HfZrS₄ [#10] / rVV10 / cell volume per atom: 23.2 A^3/atom
TiSiC₂ [#160], +1% strain along the [0001] axis, no transverse cell relaxation / rSCAN / calculated minimum direct band gap: 1.613 eV
MnCoNiSn [F-43m], on the lattice of MnCoNiAl / HSE06 (remark: without LO-TO splitting) / top zone-centre optical mode: 302 cm-1
InB₃N₄ [#215] / r2SCAN / cell volume per atom: 8.1 A^3/atom
ScZrCu₂ [#99] / PBEsol / B_0: 105 GPa
zirconium germanate [#141] / r2SCAN+D3(BJ) / formation energy from the elements: -2.82 eV per atom
MnFe₂Co [#166] / HSE06 / average DOS within approximately ±0.2 eV of the Fermi level: 0.374 states/eV per atom / spin polarization near the Fermi level: -38.45 % / highest spin magnetic moment among all atomic sites: 3.962 μ_B
GaAl2Sb3 [Cmc21] / r2SCAN (remark: without LO-TO splitting) / top zone-centre optical mode: 324 cm-1
ScNb₂B₆ [#191] / HSE06 / cell volume per atom: 9.2 A^3/atom
RhSi2 [Fm-3m] / SCAN / average DOS within approximately ±0.2 eV of the Fermi level: 0.307 states/eV per atom / avg. Fermi velocity v_F: 9.024 10⁵ m/s
K2MoOF5 [I4mm] / BEEF-vdW / cell volume per atom: 17.9 A^3/atom
MnCo₂Pb₃ [#65], at the lattice parameters of MnCo₂Sn₃ / PBEsol / average DOS within approximately ±0.2 eV of the Fermi level: 0.727 states/eV per atom / spin polarization near the Fermi level: -11.94 % / highest spin magnetic moment among all atomic sites: 2.666 μ_B